{"compound": "TiRhSi", "space_group": "Pnma", "system": "(100) surface, 12.4 Å film", "method": "r2SCAN+SOC", "remark": "doubtful: it includes the strain energy of another functional's geometry", "surface energy [J/m²]": 2.52}
{"compound": "B1 argentous fluoride(0 0 1) slab", "system": "7.3 Å film", "method": "PET-MAD-S 1.6 (machine-learned potential)", "surface energy [J/m²]": 0.39}
{"compound": "Pb3SnSe4", "space_group": "P4/mmm", "system": "(110) surface, 9.1 Å film", "method": "HISS", "remark": "doubtful: it includes the strain energy of another functional's geometry", "surface energy [J/m²]": 0.25}
{"compound": "hexagonal Sn2IrLa6(10-10) slab", "space_group": "P-62m, No. 189", "system": "14.7 Å film", "method": "PET-OMat-S (machine-learned potential)", "surface energy [J/m²]": 0.65}
{"compound": "orthorhombic Cu2Ag3Au2(1 1 0) slab", "space_group": "Cmmm, No. 65", "system": "12.0 Å film", "method": "PET-OMAD-S (machine-learned potential)", "surface energy [J/m²]": 1.30}
{"compound": "Ir8Cu", "space_group": "I4/mmm", "system": "(100) surface, 4.0 Å film", "method": "r2SCAN+SOC", "remark": "doubtful: it includes the strain energy of another functional's geometry", "surface energy [J/m²]": 2.97}
{"compound": "tetragonal Ga2BAs3(1 0 0) slab", "space_group": "I-4m2, No. 119", "system": "7.5 Å film", "method": "MACE-MPA-0 (machine-learned potential)", "surface energy [J/m²]": 0.47}
{"compound": "tetragonal Al2Au2Sr(1 0 0) slab", "space_group": "P4/nmm, No. 129", "system": "8.9 Å film", "method": "HSE06", "remark": "doubtful: it includes the strain energy of another functional's geometry", "surface energy [J/m²]": 0.95}
{"compound": "BaLa3", "space_group": "P4/mmm", "system": "(110) surface, 13.1 Å film", "method": "PBEsol", "surface energy [J/m²]": 0.65}
{"compound": "Sn2Se3", "space_group": "Pnma", "system": "(001) surface, 21.4 Å film", "method": "r2SCAN", "surface energy [J/m²]": 0.08}
{"compound": "SnGe2Se2Te", "space_group": "Cmc21", "system": "(110) surface, 11.4 Å film", "method": "TPSS", "remark": "doubtful: it includes the strain energy of another functional's geometry", "surface energy [J/m²]": 0.07}
{"compound": "orthorhombic CoVAs(0 0 1) slab", "space_group": "Pnma, No. 62", "system": "10.3 Å film", "method": "PET-OMat-S (machine-learned potential)", "surface energy [J/m²]": 1.88}
{"compound": "LaBiO2Se", "space_group": "P21/m", "system": "(110) surface, 10.3 Å film", "method": "HSE06", "surface energy [J/m²]": 0.52}
{"compound": "tetragonal Sc5Sb4S(1 0 0) slab", "space_group": "I4/mmm, No. 139", "system": "4.0 Å film", "method": "HSEsol", "remark": "doubtful: it includes the strain energy of another functional's geometry", "surface energy [J/m²]": 0.98}
{"compound": "orthorhombic BaAsF(0 0 1) slab", "space_group": "Cmcm, No. 63", "system": "6.5 Å film", "method": "vdW-DF", "remark": "doubtful: it includes the strain energy of another functional's geometry", "surface energy [J/m²]": 0.58}
{"compound": "hexagonal ordered Ba0.5Ca0.5As(11-20) slab", "space_group": "P-6m2, No. 187", "system": "14.2 Å film", "method": "r2SCAN", "surface energy [J/m²]": 0.82}
{"compound": "orthorhombic Ga2Pd2Ba3(1 0 0) slab", "space_group": "Immm, No. 71", "system": "8.7 Å film", "method": "r2SCAN+SOC", "remark": "doubtful: it includes the strain energy of another functional's geometry", "surface energy [J/m²]": 0.61}
{"compound": "trigonal ordered Ba0.5Sr0.5(10-10) slab", "space_group": "P-3m1, No. 164", "system": "3.7 Å film", "method": "LDA", "remark": "doubtful: it includes the strain energy of another functional's geometry", "surface energy [J/m²]": 0.42}
{"compound": "chalcopyrite zinc tin nitride(1 1 0) slab", "space_group": "I-42d, No. 122", "system": "5.0 Å film", "method": "r2SCAN+SOC", "surface energy [J/m²]": 1.73}
{"compound": "monoclinic CdFrI3(0 0 1) slab", "space_group": "C2/m, No. 12", "system": "12.2 Å film", "method": "HSE03", "remark": "doubtful: it includes the strain energy of another functional's geometry", "surface energy [J/m²]": 0.04}
{"compound": "Sc5PdGa4", "space_group": "P4/mmm", "system": "(110) surface, 4.7 Å film", "method": "WC", "remark": "doubtful: it includes the strain energy of another functional's geometry", "surface energy [J/m²]": 1.44}
{"compound": "monoclinic GaIn4As4Sb(0 1 0) slab", "space_group": "Cm, No. 8", "system": "8.6 Å film", "method": "r2SCAN", "surface energy [J/m²]": 0.51}
{"compound": "TiPtNiZn", "space_group": "I-4m2", "system": "(100) surface, 7.6 Å film", "method": "WC", "remark": "doubtful: it includes the strain energy of another functional's geometry", "surface energy [J/m²]": 2.41}
{"compound": "tetragonal VTi2Ge2(1 0 1) slab", "space_group": "P4/mbm, No. 127", "system": "9.3 Å film", "method": "r2SCAN", "surface energy [J/m²]": 2.20}